methylated amorphous SiO2 (a model of SiOCH), with 2.8 Si-CH3 and 1.4 OH per nm², RuO4 adsorbed on a full inhibitor layer of pivalic acid (bound by tBuCOOH + OH* → C5H9O2* + H2O; 0.7 per nm²), 1.45 nm² cell, gas at 10 Pa by transition-state theory on ωB97M-V//r2SCAN+rVV10 (remark: not checked against measurements; one patch of a glass that a learned potential made; the slab may have a lower form; with estimated vibrations) → log10 of the fractional coverage of physisorbed or chemisorbed intact molecules in equilibrium with the gas at 250 °C, not counting reactions -6.4